Crystal & Space group & Case & Method & Calculated band-gap energy [eV] \\
\hline
monoclinic Cs2Se5 & C2/m & - & r²SCAN & 1.14 \\
cubic AlPd3 & Pm-3m & same cell size and shape as Pd3Sn & HSE06 & 0.00 \\
rhombohedral WMoCa6O12 & R-3 & - & LAK & 3.20 \\
CuAu-I-type MnRh & - & - & PBEsol+SOC & 0.00 \\